According to PET-MAD-S 1.6 (machine-learned potential), monoclinic TiCu4GeSe3S3 [Cm, #8] (m/n superlattice, m = 1, n = 1) has a B_0 of 70 GPa.
According to SevenNet-l3i5 (machine-learned potential), orthorhombic Al4Ni2ScLu [Amm2, #38] (m/n superlattice, m = 1, n = 1) has a B_0 of 98 GPa.
According to PET-MAD-S 1.6 (machine-learned potential), Sr2Cu2AlGaN2 [P21/m] (2 + 2 superlattice) has a B_0 of 81 GPa.
At the optPBE-vdW level, Bi2Se2ICl [P3m1] (1 + 1 superlattice) shows a B_0 of 20 GPa.